First-principles data

## FNaO₃ in P2₁3, cubic
SevenNet-l3i5 (machine-learned potential) results
formation energy: -0.41 eV/atom

## Ag2NiO2 in R-3m
DFT (PBEsol) results
remark: doubtful: it includes the strain energy of another functional's geometry
formation energy: -0.44 eV/atom

## D022-Ga₃Ti
PET-MAD-S 1.6 (machine-learned potential) results
formation energy: -0.39 eV/atom

## PtSe₈Sn₂Zr in C2/m, monoclinic
r2SCAN meta-GGA results
formation energy: -0.67 eV/atom